{"formula": "NdPO₄", "sg": "P2₁/c", "xc": "r²SCAN", "high-frequency edge of the phonon DOS [1/cm]": 1175, "highest LO phonon frequency at Γ [1/cm]": 1175, "mean phonon frequency [1/cm]": 469, "Debye temperature from the mean phonon frequency [K]": 900, "widest gap in the phonon density of states [1/cm]": 302, "ZPE [meV atom⁻¹]": 87.3}
{"formula": "Li3RuO4", "sg": "P2/c", "xc": "r²SCAN", "high-frequency edge of the phonon DOS [1/cm]": 763, "highest LO phonon frequency at Γ [1/cm]": 745, "mean phonon frequency [1/cm]": 376, "Debye temperature from the mean phonon frequency [K]": 722, "widest gap in the phonon density of states [1/cm]": 0, "ZPE [meV atom⁻¹]": 70.0}
{"formula": "SrSb", "sg": "P-62m", "xc": "r2SCAN+rVV10", "remark": "may be too low, without LO-TO splitting", "high-frequency edge of the phonon DOS [1/cm]": 171}
{"formula": "Ho2CuB4O10", "sg": "P21/c", "xc": "r²SCAN", "high-frequency edge of the phonon DOS [1/cm]": 1287, "highest LO phonon frequency at Γ [1/cm]": 1272, "mean phonon frequency [1/cm]": 549, "Debye temperature from the mean phonon frequency [K]": 1053, "widest gap in the phonon density of states [1/cm]": 0, "ZPE [meV atom⁻¹]": 102.0}